- AlAsS₄ [I4̄, No. 82]: DFT-LDA (remark: doubtful: it relaxed to a cell whose proportions differ from the given one's by over 8%) heat of formation -0.51 eV/atom
- B₂GaLuO₆ [R3̄, No. 148]: r2SCAN meta-GGA hole conductivity effective mass (directional harmonic mean) 1.824 m₀
- FeRh₄RuTi₆ [I4/mmm, No. 139]: HSE06 hybrid DFT average volume per atom 14.3 Å³/atom
- Cs2NaCaF6 [Fm-3m], at 6 GPa: HSE06 hybrid DFT average volume per atom 16.4 Å³/atom